crystal	symmetry	system	functional	remark	anisotropic component (A∥ − A_iso)/2 of the ⁹¹Zr hyperfine tensor [MHz]
monoclinic ZrO₂	P2₁/c	chlorine–vacancy defect pair (ClO–VO), charge -2, spin 1/2, on the O site with 4 Zr at a mean 2.21 Å and the O site with 3 Zr at a mean 2.09 Å, about C1 symmetry, nucleus: Zr with 7 O at 2.06 to 2.25 Å, 3.44 Å from the atom with the most spin	DD-PBE0 on HSE06 geometries	hardly checked against measurements for such a metal; the orbital term is left out, and may be large; the isotropic part lacks core polarization	0.33